First-principles data

Mo2C (Pbcn), dilute Al solute; r²SCAN; heat of solution of Al on Mo's site: 0.27 eV; heat of solution of Al on Mo's site at saturation: 1.06 eV; change of volume by one atom of Al on Mo's site: -1.3 Å³